Calculated properties

* Ti$_{2}$WHfSi$_{4}$ [Pm], uniaxial strain ε = +2% along [010]: PBEsol density of states within about 0.2 eV of the Fermi energy 0.642 states/eV per atom, strain energy 2.833 meV per atom, uniaxial tensile stress (negative in compression) 2.706 GPa
* vanadium monocarbide [Fm-3m], at the lattice parameters of TiC: rev-vdW-DF2 density of states within about 0.2 eV of the Fermi energy 0.688 states/eV per atom, average Fermi velocity 4.019 10⁵ m/s